Simulation summary

Within DFT-r2SCAN, the (110) surface of Tl3TaTe4 [I-43m] (slab: large) is found to have a r²SCAN adsorption energy of H of 1.08 eV, an adsorption energy of CO calculated with the r²SCAN functional of -0.53 eV and an E_ads(H) − E_ads(CO) (r²SCAN) of 1.60 eV.
The (102) surface of Pd4GaSi [Pmc21] (slab: large) was studied in DFT-r2SCAN, where its r²SCAN adsorption energy of H equals -0.59 eV, its r²SCAN adsorption energy of S equals -1.419 eV and its r2SCAN-calculated ΔΔE_ads(H − S) equals 0.83 eV.
The (001) surface of NaNd4Se5 [I4/m] was studied in DFT-r2SCAN, where its r²SCAN adsorption energy of H equals 0.278 eV, its adsorption energy of CO calculated with the r²SCAN functional equals -0.64 eV and its E_ads(H) − E_ads(CO) (r²SCAN) equals 0.92 eV.
The (102) face of Ru3Si [P4/mmm] was studied in DFT-r2SCAN, where its r²SCAN adsorption energy of H equals -0.752 eV.
The (100) face of Ru7TiO16 [Immm] was studied in DFT-r2SCAN, where its r²SCAN adsorption energy of H equals -1.10 eV.
Within DFT-r2SCAN, the (101) face of marcasite-type MnSb2 (slab: large) is found to have a r²SCAN adsorption energy of H of 0.09 eV, a r²SCAN adsorption energy of N of 1.34 eV and a r2SCAN-calculated ΔΔE_ads(H − N) of -1.247 eV.
The (100) surface of HfTaSe4 [C2/m] was studied in DFT-r2SCAN, where its r²SCAN adsorption energy of H equals 0.73 eV, its r²SCAN adsorption energy of Cl equals 1.02 eV and its r2SCAN-calculated ΔΔE_ads(H − Cl) equals -0.29 eV.
InTa3 [Pm-3n] (slab: large) was studied in DFT-r2SCAN, where its r²SCAN adsorption energy of H equals -1.14 eV.
The (211) face of CuIrZr4 [I422] was studied in DFT-r2SCAN, where its r²SCAN adsorption energy of H equals -1.162 eV.
Within DFT-r2SCAN, the (100) face of rock-salt TiC is found to have a r²SCAN adsorption energy of H of -0.524 eV.
The (010) face of Ag3La2 [Cmcm] was studied in DFT-r2SCAN, where its r²SCAN adsorption energy of H equals -0.61 eV.
The (001) face of NiRe2Ti3 [P4/mmm] was studied in DFT-r2SCAN, where its r²SCAN adsorption energy of H equals -0.761 eV.
The (10-12) face of Nb2HfC3 [P-3m1] was studied in DFT-r2SCAN, where its r²SCAN adsorption energy of H equals 0.003 eV.
The (110) face of L13 CuPt3 was studied in DFT-r2SCAN, where its r²SCAN adsorption energy of H equals -0.68 eV, its r²SCAN adsorption energy of S equals -2.021 eV and its r2SCAN-calculated ΔΔE_ads(H − S) equals 1.34 eV.
Within DFT-r2SCAN, the (31-2) face of Zr3Hf2N4 [C2/m] (slab: large) is found to have a r²SCAN adsorption energy of H of -0.63 eV.
The (100) face of cubic Laves phase Ni2Y was studied in DFT-r2SCAN, where its r²SCAN adsorption energy of H equals -0.92 eV, its r²SCAN adsorption energy of N equals -2.41 eV and its r2SCAN-calculated ΔΔE_ads(H − N) equals 1.48 eV.